| Formula | Space group | Case | Theory | Result |
|---|---|---|---|---|
| Ni₃Pd₂Co₂ | #160 | Rh substituting for Co (next to 6 Co, 3 Ni and 3 Pd), 25% Rh-doped | DFT-r2SCAN | lattice constant a 2.602 Å; lattice constant c 44.10 Å; mean distance from the doped site to its 12 nearest neighbours 2.638 Å; change in volume per atom 1.935 % |
| YPt3Ga3 | R-3 | - | DFT-PBEsol | lattice constant a 6.788 Å; lattice constant c 18.09 Å |
| rutile MnO₂ | - | Al substituting for Mn, 1/8 substitution | DFT-r2SCAN | lattice constant a 4.377 Å; lattice constant c 2.854 Å; mean distance from the doped site to its 6 nearest neighbours 1.881 Å; change in volume per atom -0.547 % |
| Co₃Si | #140 | - | DFT-PBEsol | lattice constant a 4.765 Å; lattice constant c 7.243 Å |
| ZrTiTe3 | P21/m | - | DFT-r2SCAN | lattice constant a 7.190 Å; lattice constant b 3.965 Å; lattice constant c 9.910 Å; density 6.344 g/cm³; mean distance to the nearest neighbour 2.809 Å; β of the conventional cell 104.7 ° |
| NaAuO2 | P21/m | - | DFT-PBEsol | lattice constant a 3.599 Å; lattice constant b 5.887 Å; lattice constant c 5.893 Å |
| Cd2Zn3S5 | Cm | - | DFT-HSE06 | lattice constant a 13.17 Å; lattice constant b 3.947 Å; lattice constant c 9.716 Å; density 4.388 g/cm³; mean distance to the nearest neighbour 2.386 Å; β of the conventional cell 119.4 ° |
| 2H-CuScO₂ | - | Ir substituting for Cu, 1/8 substitution | DFT-r2SCAN | lattice constant a 3.222 Å; lattice constant c 11.42 Å; mean distance from the doped site to its 2 nearest neighbours 1.892 Å; change in volume per atom 0.957 % |
| chalcopyrite AlAgSe₂ | - | vanadium substituting for Ag, 25% V-doped | DFT-r2SCAN | lattice constant a 6.042 Å; lattice constant c 10.71 Å; mean distance from the doped site to its 4 nearest neighbours 2.598 Å; change in volume per atom -0.729 % |
| β-Lu₂Si₂O₇ | - | Be substituting for Si, 1/6 substitution | DFT-HSE06 | lattice constant a 6.760 Å; lattice constant b 8.794 Å; lattice constant c 4.763 Å; mean distance from the doped site to its 4 nearest neighbours 1.605 Å; change in volume per atom -0.263 % |
| Ag₅IrSc₆ | #12 | - | DFT-r2SCAN | lattice constant a 4.780 Å; lattice constant b 14.40 Å; lattice constant c 6.734 Å |
| Ta4C2SbAs | P-6m2 | Ge substituting for As, 1 in 4 | DFT-r2SCAN | lattice constant a 3.346 Å; lattice constant c 12.35 Å; mean distance from the doped site to its 6 nearest neighbours 2.656 Å; change in volume per atom -0.125 % |
| In2GeSTe2 | P3m1 | - | DFT-PBEsol | lattice constant a 4.146 Å; lattice constant c 10.31 Å; density 6.380 g/cm³; mean distance to the nearest neighbour 2.884 Å; shortest distance between two atoms 2.772 Å |
| HgZn2Te3 | P3m1 | - | DFT-r2SCAN | lattice constant a 4.424 Å; lattice constant c 10.90 Å; density 6.421 g/cm³; mean distance to the nearest neighbour 2.677 Å; shortest distance between two atoms 2.638 Å |
| AlCuSeS | #81 | - | DFT-r2SCAN | lattice constant a 5.442 Å; lattice constant c 10.75 Å; density 4.205 g/cm³; mean distance to the nearest neighbour 2.324 Å; mean distance from Se to its 4 nearest neighbours 2.401 Å |
| Ti2NbZn3 | P4/mmm | Ta substituting for Ti, 1 in 8 | DFT-r2SCAN | lattice constant a 2.832 Å; lattice constant c 11.55 Å; mean distance from the doped site to its 12 nearest neighbours 2.795 Å; change in volume per atom 0.218 % |